Formula  Symmetry  Theory  Remark  Formation energy per atom [eV per atom]
Mg2CdZn2Se5  I-4m2  SevenNet-0 (machine-learned potential)  -  -0.91
Ga₃Se₂S  Immm, No. 71  PET-MAD-S 1.6 (machine-learned potential)  -  -0.41
SnAuSb  C2, No. 5  WC  doubtful: it includes the strain energy of another functional's geometry  -0.07
Ni₈VTi  Pmmm, No. 47  SevenNet-l3i5 (machine-learned potential)  -  -0.21
In3GaAl2As6  Cm  DFT-PBEsol  -  -0.29
Al₇P₃As₃Sb  Imm2, No. 44  TM  doubtful: it includes the strain energy of another functional's geometry  -0.38
Lu2GeSe  R-3m  DFT-r2SCAN  -  -1.49
Pt₇ScCa₂P₃  I4̄m2, No. 119  DFT-r2SCAN  -  -1.16